Calculated properties

When SrY<sub>2</sub>S<sub>3</sub> (space group P-3m1) (initial symmetry P-3m1, configuration 2) is calculated with PET-OMat-S (machine-learned potential), the energy relative to the P-3m1 (form 1) structure is -4.980 meV/atom.